rMS-RPBEl run on Bi2SO5 (P1) finished: directionally averaged hole effective mass (harmonic mean) = 0.874 m_e